Calculated properties

DFT (r2SCAN) gives Sn2Ga4NiLa2 [I4/mmm, #139] a volume of 21.7 Å³ per atom.